Calculated properties

adsorbate-free Ir(111), surface Ir atom (bonded to H and 9 Ir; level with the adsorbate-free surface's top heavy atom; one of 2 alike) beside reacted SiH3Cl (split into ClSi (on Ir) and 3 × H (on Ir)), at a coverage of 0.98/nm²
functional: r2SCAN+rVV10
remark: other products may be lower
bond length Ir-H: 1.92 Å
shortest bond length Ir-Ir: 2.64 Å
longest bond length Ir-Ir: 2.78 Å